- Ag_Al defect 2.2 Å beneath the Al/Rh-terminated (110) surface of RhAl: rev-vdW-DF2 signed vertical distance of Ag above the clean slab's top atoms -2.19 angstrom, off-centre displacement of the silver atom 0.01 angstrom, nearest Ag–Rh separation 2.63 angstrom, nearest Ag–Al separation 2.95 angstrom, partial charge on Ag from Bader analysis -0.12 e, largest atomic displacement in the host lattice 0.13 angstrom
- Ag in place of one Si atom 1.9 Å below the Si-terminated PtSi(011) surface, axes b < a < c: rev-vdW-DF2 signed vertical distance of Ag above the clean slab's top atoms -2.05 angstrom, off-centre displacement of the silver atom 0.22 angstrom, nearest Ag–Si separation 2.63 angstrom, nearest Ag–Pt separation 2.66 angstrom, partial charge on Ag from Bader analysis 0.02 e, largest atomic displacement in the host lattice 0.35 angstrom
- substitutional Ag at the Nb site 1.2 Å below the Si-terminated NbSi₂(101̄2) surface: rev-vdW-DF2 signed vertical distance of Ag above the clean slab's top atoms -1.04 angstrom, off-centre displacement of the silver atom 0.15 angstrom, nearest Ag–Si separation 2.66 angstrom, nearest Ag–Nb separation 3.18 angstrom, partial charge on Ag from Bader analysis -0.23 e, largest atomic displacement in the host lattice 0.49 angstrom
- Ag-substituted RuAl(100) (Al-terminated, one Al → Ag, site depth 2.8 Å): rev-vdW-DF2 signed vertical distance of Ag above the clean slab's top atoms -2.77 angstrom, off-centre displacement of the silver atom 0.04 angstrom, nearest Ag–Ru separation 2.64 angstrom, nearest Ag–Al separation 2.82 angstrom, partial charge on Ag from Bader analysis -0.22 e, largest atomic displacement in the host lattice 0.08 angstrom
- Ag_Al in Al₃Ti(110) (Al-terminated, top-plane site): rev-vdW-DF2 signed vertical distance of Ag above the clean slab's top atoms 0.14 angstrom, off-centre displacement of the silver atom 0.14 angstrom, nearest Ag–Al separation 2.69 angstrom, nearest Ag–Ti separation 2.95 angstrom, partial charge on Ag from Bader analysis -0.93 e, largest atomic displacement in the host lattice 0.05 angstrom
- single Ag dopant replacing a host atom 2.3 Å under the Pd(111) surface: rev-vdW-DF2 signed vertical distance of Ag above the clean slab's top atoms -2.23 angstrom, off-centre displacement of the silver atom 0.03 angstrom, nearest Ag–Pd separation 2.77 angstrom, partial charge on Ag from Bader analysis 0.14 e, largest atomic displacement in the host lattice 0.04 angstrom
- Ag-doped stepped Ru(101̄5) (one dopant atom on the Ru site 0.8 Å below the surface): rev-vdW-DF2 signed vertical distance of Ag above the clean slab's top atoms -0.30 angstrom, off-centre displacement of the silver atom 0.51 angstrom, nearest Ag–Ru separation 2.76 angstrom, partial charge on Ag from Bader analysis -0.12 e, largest atomic displacement in the host lattice 0.08 angstrom
- single Ag dopant replacing a host atom 2.2 Å under the W(110) surface: rev-vdW-DF2 signed vertical distance of Ag above the clean slab's top atoms -2.19 angstrom, off-centre displacement of the silver atom 0.02 angstrom, nearest Ag–W separation 2.78 angstrom, partial charge on Ag from Bader analysis -0.47 e, largest atomic displacement in the host lattice 0.12 angstrom